Calculated properties

| Crystal | Symmetry | Case | Theory | Remark | Result |
|---|---|---|---|---|---|
| Br2-induced oxidation in water of the Ge–Si linkage in a GeH2(SiH3)–SiH3 cluster representing SiGe | - | concerted oxidation with 3 additional explicit waters, etchant concentration 1 mol L⁻¹ | LC-ωPBE-D3(BJ)/SMD//B3LYP-D4 | this method missed its lab check | ΔGRC relative to isolated reactants (T = 25 °C) 54.6 kJ mol⁻¹; ΔGTS vs. isolated reactants (Ge–Br + Si–Br formation, Ge–Si + Br–Br scission, T = 25 °C) 124.9 kJ mol⁻¹; relative free energy of the product complex (PC) at 25 °C, with the sum of the isolated reactants set to zero -253.3 kJ mol⁻¹ |
| gaseous TeF4 | - | name: tellurium tetrafluoride | binary-encounter-Bethe (BEB) theory on G0W0 levels//ωB97X-D3(BJ) | not checked against measurements | Maxwellian EII rate coefficient at kT_e = 2 eV 2.8e-17 m³/s; Maxwellian EII rate coefficient at kT_e = 3 eV 4.4e-16 m³/s; Maxwellian EII rate coefficient at kT_e = 5 eV 4.8e-15 m³/s; Maxwellian EII rate coefficient at kT_e = 10 eV 3.7e-14 m³/s |
| Ga_Hf near the a-HfO2/a-InGaZn4O7 interface | - | distance to interface 2 = 6.0 Å, in a-HfO2, O coordination number 6 | HSE | one site in one model; a charge may be bound only by the small cell | M_tot (spin) for charge state 0 1 μB; shortest bond distance from the Ga atom, to a neighbouring O, charge state 0 1.842 Å; Q(Ga) from IAO analysis, charge state 0 1.04 e; largest Hirshfeld atomic magnetic moment, on O, in charge state 0 0.73 μB |
| rhombohedral Bi2Te3 | R-3m | Sr on Bi's site, with the pure elements as reservoirs | rev-vdW-DF2 with HSE06 band edges | not checked against measurements | formation energy with the Fermi level at midgap -2.45 eV; energetically most favorable charge state, Fermi level halfway between VBM and CBM -1 e |
| unsupported (10-10) nanosheet of 6 cation layers taken from the wurtzite polymorph of AlN (P6_3mc) | - | unpassivated slab, 3×2 in-plane supercell, 1 In in place of Al per 92 Å², dopants mid-slab | r2SCAN+rVV10 | not checked against measurements | mean change on doping in the bond vectors of cation layer 1, counted from the surface, mean of both faces 0.01 Å; mean change on doping in the bond vectors of cation layer 2, counted from the surface, mean of both faces 0.02 Å; mean change on doping in the bond vectors of cation layer 3, counted from the surface, mean of both faces 0.04 Å |
| Cl diffusion in bulk hcp Ru | - | - | RPBE | the same calculation in r2SCAN missed its lab check | migration energy of the substitutional chlorine–ruthenium vacancy complex 2.73 eV; migration barrier of the Cl interstitial or interstitialcy 0.82 eV |
| cubic Y2O3 | Ia-3 | zinc incorporated on the yttrium sublattice, charge -2, spin 1/2, on the Y site with 6 O at a mean 2.28 Å, about C1 symmetry, nucleus: O with 1 Zn at 2.07 Å and 3 Y at 2.23 to 2.30 Å, 2.07 Å from the atom with the most spin | r2SCAN on HSE06 geometries | this charge is never the stable one | nuclear quadrupole coupling constant of ¹⁷O -3.11 MHz; net unpaired spin inside the atomic Voronoi polyhedron 0.082 electrons |
| LaF3 surface with (0001) orientation | - | ligand transfer F* + B(OCH3)3 → OCH3* + BF(OCH3)2, which hands OCH3 to a top La atom (originally bonded to 9 F), 1.33 nm² surface cell | RPBE//r2SCAN+rVV10 | not checked against measurements; other bonds change too | energy of the separated products relative to the separated reactants 0.53 eV; energy to desorb the gaseous product 0.02 eV |
| one F atom on freestanding graphene with a 21.8° 5-7 tilt boundary | - | - | RPBE-D3(0) on r2SCAN+rVV10 geometries | barely checked against measurements | atomic binding energy at the strongest binding site (free-atom reference, exothermic positive) 2.22 eV; ΔE relative to ½ F2, deepest site -1.24 eV; energy of the most stable site referenced to the pristine-sheet adatom -0.68 eV |
| SiH3-SiH3 silicon cluster model with its Si-Si bond oxidized by HO2⁻ in aqueous solution | - | microsolvated by 2 additional H2O, c(etchant) = 1 mol/L, oxidation in multiple steps | DLPNO-CCSD(T)/CBS//B3LYP-D4 plus ωB97M-V/SMD solvation | this method missed its lab check | ΔG‡ at 25 °C (maximum rise in G from the reactants or any prior minimum) 48.9 kJ mol⁻¹; log10 k (Eyring, per bond, k in s⁻¹, 25 °C, 1 M etchant) 4.2 |
| O vacancy with one H inside, in amorphous InSiO (cation ratio In:Si = 5:1) | - | - | HISS | a learned potential made the glass; not checked against measurements | spread (1σ) over sites in the reaction energy per H of H2 gas filling the vacancy, with charge 0 empty and +1 filled and the Fermi energy at the CBM 0.57 eV; spread (1σ) over sites in the reaction energy per H of H2 gas filling the vacancy, with charge +2 empty and +1 filled and the Fermi energy at the CBM 0.62 eV |
| CF2 adsorbed on GaN(10-10) with one OH on each top Ga and one H on each top N | - | coverage 1.01 per nm², reacted: CHOF2 (with OH from the surface, on Ga) | rev-vdW-DF2//r2SCAN+rVV10 | not checked against measurements; other products may be lower | energy change on reactive adsorption of the gas-phase molecule (negative if exothermic) -2.15 eV |
| ZrSiO4 | I41/amd | lanthanum incorporated on the zirconium sublattice adjacent to lanthanum incorporated on the zirconium sublattice, charge +2, spin 2, about C2 symmetry, nucleus: O with 1 Si at 1.65 Å and 2 Zr at 2.20 to 2.30 Å, 2.3 Å from the atom with the most spin, mean of 2 alike | r2SCAN on HSE06 geometries | the defect's images may have set the spin's place; in a test radical the isotropic part was over 25% off the all-electron value | ¹⁷O isotropic hyperfine coupling constant -13.6 MHz; axial component of the ¹⁷O hyperfine tensor, (A∥ − A_iso)/2 -11.7 MHz |
| amorphous La2Si2O7 | - | one triplet O2 molecule, at one cell's lowest site, centred 2.81 Å from the nearest atom of the undisturbed glass, closest contact O to O 2.65 Å | rev-vdW-DF2 on r2SCAN+rVV10 geometries | not checked against measurements; a learned potential made the glass; the search can miss sites where the gas takes an electron or reacts | E(host + dissolved gas) − E(host) − E(free gas) -0.17 eV |
| amorphous In-Ga oxide (In:Ga = 3:1) | - | O atom (bonded to 3 In and 1 Ga; 3.03 Å from the defect) at an O vacancy (charge 0; the missing O was bonded to 4 In; nearest metals In at 1.5 Å, In at 2.2 Å, In at 2.2 Å, In at 2.5 Å and In at 3.7 Å) | r²SCAN | such values missed their lab check; a learned potential made the glass | ¹⁷O QCC (C_Q) -2.94 MHz; EFG asymmetry parameter η 0.55 |
| bare molybdenum (110) substrate | - | band of the symmetric Ru-C stretch of CH2 bonded to C and Ru (one mode per cell) at the reacting site after the step Ru(dmbd)(CO)3 → Ru(dmbd)(CO)2* + CO* (dmbd = 2,3-dimethylbutadiene), cell area 1.1 nm² | r2SCAN+rVV10 | the product may have lower forms | mean internuclear distance r of the bonds taking part in the stretch 2.182 Å; Cartesian spring constant between the bonded atoms along the internuclear axis 5.0 eV/Å²; band composition (share of the assigned motion) 26 % |